[PBE] Al2SrSi2 [P-3m1], +2% uniaxial strain along [0001], other dimensions held: density of electronic states g(E) within roughly 0.2 eV on either side of the Fermi level = 0.120 states/eV per atom, total energy per atom referenced to zero strain = 2.648 meV per atom, uniaxial stress σ (positive in tension) = 1.946 GPa
[PBE] GeAl2 [P-3m1]: density of electronic states g(E) within roughly 0.2 eV on either side of the Fermi level = 0.424 states/eV per atom
[rev-vdW-DF2] Sn2Si4C3Ge3 [P3m1]: density of electronic states g(E) within roughly 0.4 eV on either side of the Fermi level = 0.180 states/eV per atom
[PBE] TiZrPb2O6 [P4/mmm]: reciprocal of the direction-averaged inverse hole effective mass = 0.419 mₑ
[PBE] ordered Hf0.5Zr0.5O2 [Pmmn], +1.6% biaxial strain in the (001) plane: a = 3.663 angstrom, lattice constant b = 3.663 angstrom, unit cell dimension c = 10.45 angstrom, D_calc = 7.906 g/cm3, mean nearest-neighbour (NN) spacing = 2.087 angstrom, smallest first-neighbour distance of oxygen = 2.082 angstrom
[LDA] Zn2HgS2Se [P3m1]: atomic volume = 21.3 Å3/atom
[PBE] ScAl3O6 [Pm], on the lattice of GaAl3O6 (remark: doubtful): reciprocal of the direction-averaged inverse hole effective mass = 2.286 mₑ
[SevenNet-l3i5 (machine-learned potential)] SnTiSrBaO6 [I-4]: arithmetic mean of the Voigt and Reuss shear moduli = 80.45 GPa, VRH Young's modulus = 205.0 GPa, elastic constant C11 = 264.7 GPa, elastic constant C12 = 76.70 GPa, elastic constant C13 = 104.2 GPa, elastic constant C33 = 260.6 GPa